DFT results

We ran PBEsol on neutral oxygen in an interstitial position in hexagonal WSi$_{2}$ (supercell size: 27 atoms) and found that its largest shift of a host atom is 0.338 Å. We ran PBE on a neutral gallium self-interstitial in Ga$_{2}$SbAs (Pmm2, no. 25) (supercell size: 24 atoms) and found that its largest shift of a host atom is 0.146 Å. We ran r2SCAN on a neutral palladium self-interstitial in PdSr$_{2}$O$_{3}$ (Immm, no. 71) (supercell size: 30 atoms) and found that its largest shift of a host atom is 0.559 Å. When a neutral selenium self-interstitial in Zn$_{2}$Cd$_{4}$S$_{3}$Se$_{3}$ (P3m1, no. 156) (supercell size: 36 atoms) is calculated with PBE, the largest shift of a host atom is 1.263 Å. We ran r2SCAN on neutral boron in an interstitial position in Ti$_{2}$Zr$_{3}$Si$_{3}$ (P6$_{3}$/mcm, no. 193) (supercell size: 32 atoms) and found that its largest shift of a host atom is 0.038 Å. We ran r2SCAN on a neutral F interstitial in InAl2N3 (P3m1) (36-atom cell) and found that its largest shift of a host atom is 0.139 Å. We ran PBEsol on a neutral gallium self-interstitial in InScGa$_{2}$O$_{6}$ (R3, no. 146) (supercell size: 40 atoms) and found that its largest shift of a host atom is 0.424 Å. When a neutral missing nickel atom in In$_{2}$Ni$_{3}$S$_{2}$ shandite (supercell size: 28 atoms) is calculated with PBE, the largest shift of a host atom is 0.309 Å. We ran PBEsol on a neutral missing oxygen atom (next to 2 Fe) in ScFeO$_{3}$ (R32, no. 155) (supercell size: 40 atoms) and found that its largest shift of a host atom is 0.153 Å. When a neutral titanium self-interstitial in TiHf$_{3}$S$_{8}$ (P2/m, no. 10) (supercell size: 24 atoms) is calculated with r2SCAN+D3(BJ), the largest shift of a host atom is 0.090 Å. We ran r2SCAN on a neutral boron self-interstitial in YB$_{6}$ (Pm-3m, no. 221) (supercell size: 28 atoms) and found that its largest shift of a host atom is 0.558 Å. We ran PBEsol on neutral carbon in an interstitial position in bcc Ba (supercell size: 32 atoms) and found that its largest shift of a host atom is 0.505 Å. When a neutral Te interstitial in WMoTe4 (P-3m1) (36-atom cell) is calculated with rev-vdW-DF2, the largest shift of a host atom is 1.900 Å. When a neutral H interstitial in SiO2 (P3121) (27-atom cell) is calculated with LDA, the largest shift of a host atom is 0.667 Å. When neutral copper in an interstitial position in 4H-Ge (supercell size: 32 atoms) is calculated with PBEsol, the largest shift of a host atom is 0.038 Å. When a neutral N interstitial in marcasite-type RuSb2 (Pnnm) (24-atom cell) is calculated with PBE, the largest shift of a host atom is 0.276 Å.